Computed values

- RuTiBa2O6 (P4/mmm, #123): MACE-MPA-0 (machine-learned potential) bulk modulus 162 GPa